When Pt5PdLa4Ca2 (I4/mmm, #139) is calculated with PET-OMat-S (machine-learned potential), the formation energy per atom is -0.99 eV per atom. When spinel Zr3N4 is calculated with optB86b-vdW, the formation energy per atom is -1.72 eV per atom. We ran MS-B86bl on Mg2CaSe3 (Immm, #71) and found that its formation energy per atom is -1.49 eV per atom. When AgYNa2I5Br (P1, #1) is calculated with TM (remark: doubtful: it includes the strain energy of another functional's geometry), the formation energy per atom is -1.35 eV per atom.